Computed values

When Hf3ZrC2Te2 in P3m1 is calculated with MACE-MPA-0 (machine-learned potential), the G_H is 87.61 GPa, the E_VRH is 222.7 GPa, the elastic modulus C11 is 261.5 GPa, the elastic modulus C12 is 98.10 GPa, the elastic modulus C13 is 115.6 GPa and the elastic modulus C33 is 278.4 GPa.

We ran r2SCAN on SeSiTi in #129 (remark: doubtful: it relaxed to a cell whose proportions differ from the given one's by over 8%) and found that its G_H is 48.88 GPa, its E_VRH is 113.9 GPa, its elastic modulus C11 is 247.1 GPa, its elastic modulus C12 is 64.04 GPa, its elastic modulus C13 is 31.52 GPa and its elastic modulus C33 is 27.37 GPa.

When Ag2S3Si in #36 is calculated with PET-MAD-S 1.6 (machine-learned potential), the G_H is 7.04 GPa, the E_VRH is 20.18 GPa, the ν_H is 0.433, the polycrystalline P-wave velocity is 3.683 km s⁻¹, the aggregate shear-wave velocity V_S is 1.262 km s⁻¹ and the θ_D from elastic constants is 154.1 K.

When Cl6Cs2Th in #225 is calculated with r2SCAN, the G_H is 5.09 GPa, the E_VRH is 13.12 GPa, the elastic modulus C11 is 15.79 GPa, the elastic modulus C12 is 7.65 GPa and the elastic modulus C44 is 5.91 GPa.